With DFT (PBEsol), we obtain for Y3RhZn2 (P4/mmm, #123) a formation energy of -0.51 eV per atom. Calculations on RbGaPH (P6_3mc, #186) (on the lattice of RbAlPH) with r2SCAN meta-GGA (remark: without LO-TO splitting) yield a highest zone-center phonon of 1695 cm⁻¹.